DFT results

Calculations on C16H12O5Zn in P2/c with r2SCAN+rVV10 yield an electrons per atom (filled shells, O 2p) of 4.8 and a band centre from the valence band top (filled shells, O 2p) of -4.22 eV.

With r2SCAN meta-GGA, we obtain for Ag₂Au₄Ba₃ in No. 12 an electrons per atom (filled shells, Ba 5p) of 6.0, a band centre from the Fermi level (filled shells, Ba 5p) of -14.13 eV, an electrons per atom (filled shells, Ag 4d) of 9.9, a band centre from the Fermi level (filled shells, Ag 4d) of -4.96 eV, an electrons per atom (filled shells, Au 5d) of 9.8 and a band centre from the Fermi level (filled shells, Au 5d) of -4.48 eV.

With r2SCAN+U, we obtain for FeIrNiO₆ in No. 163 an electrons per atom (filled shells, O 2p) of 4.9 and a band centre from the Fermi level (filled shells, O 2p) of -3.59 eV.

Calculations on As₂In₂Sr in No. 11 with r2SCAN+rVV10 yield an electrons per atom (filled shells, In 5s) of 1.1, a band centre from the valence band top (filled shells, In 5s) of -5.89 eV, an electrons per atom (filled shells, In 5p) of 1.8, an electrons per atom (filled shells, As 4s) of 1.6, a band centre from the valence band top (filled shells, As 4s) of -10.76 eV and an electrons per atom (filled shells, As 4p) of 4.1.

With r2SCAN+rVV10, we obtain for Ba₂Cl₇Er in No. 14 an electrons per atom (filled shells, Ba 5p) of 6.0, a band centre from the valence band top (filled shells, Ba 5p) of -10.58 eV, an electrons per atom (filled shells, Er 5d) of 1.7, an electrons per atom (filled shells, Cl 3p) of 5.6 and a band centre from the valence band top (filled shells, Cl 3p) of -1.39 eV.

With r2SCAN meta-GGA, we obtain for Al₃Ir in No. 136 an electrons per atom (filled shells, Ir 5d) of 8.2, a band centre from the Fermi level (filled shells, Ir 5d) of -4.29 eV, an electrons per atom (filled shells, Al 3p) of 2.0 and a band centre from the Fermi level (filled shells, Al 3p) of -4.35 eV.

With r2SCAN meta-GGA, we obtain for MgGaAl3 in P21/m an electrons per atom (filled shells, Ga 4s) of 1.2, a band centre from the Fermi level (filled shells, Ga 4s) of -6.34 eV, an electrons per atom (filled shells, Ga 4p) of 2.5, a band centre from the Fermi level (filled shells, Ga 4p) of -3.45 eV, an electrons per atom (filled shells, Al 3p) of 2.2 and a band centre from the Fermi level (filled shells, Al 3p) of -4.03 eV.

Calculations on GaK₂NaSb₂ in No. 72 with r2SCAN+rVV10 yield an electrons per atom (filled shells, K 3p) of 6.0, a band centre from the valence band top (filled shells, K 3p) of -14.76 eV, an electrons per atom (filled shells, Ga 4s) of 1.2, a band centre from the valence band top (filled shells, Ga 4s) of -6.26 eV, an electrons per atom (filled shells, Ga 4p) of 2.0 and an electrons per atom (filled shells, Sb 5s) of 1.6.

With r2SCAN+rVV10, we obtain for C5H7CdCl2NO2 in P212121 an electrons per atom (filled shells, C 2p) of 2.9, a band centre from the valence band top (filled shells, C 2p) of -4.84 eV, an electrons per atom (filled shells, O 2p) of 4.8, a band centre from the valence band top (filled shells, O 2p) of -3.42 eV, an electrons per atom (filled shells, Cl 3p) of 5.7 and a band centre from the valence band top (filled shells, Cl 3p) of -1.18 eV.

Calculations on GdNaO₄Ti in No. 129 with r2SCAN meta-GGA yield an electrons per atom (filled shells, Gd 5d) of 1.2, a band centre from the valence band top (filled shells, Gd 5d) of -2.21 eV, an electrons per atom (filled shells, Gd 4f) of 7.1, a band centre from the valence band top (filled shells, Gd 4f) of -2.31 eV, an electrons per atom (filled shells, Ti 3d) of 2.0 and a band centre from the valence band top (filled shells, Ti 3d) of -3.19 eV.

With r2SCAN meta-GGA, we obtain for EuNpN3 in Imma an electrons per atom (filled shells, Np 5f) of 3.8, a band centre from the Fermi level (filled shells, Np 5f) of -1.42 eV, an electrons per atom (filled shells, N 2p) of 3.7 and a band centre from the Fermi level (filled shells, N 2p) of -2.32 eV.

With r2SCAN meta-GGA, we obtain for Ba₂CuPtZn₆ in No. 166 an electrons per atom (filled shells, Zn 3d) of 10 and a band centre from the Fermi level (filled shells, Zn 3d) of -7.47 eV.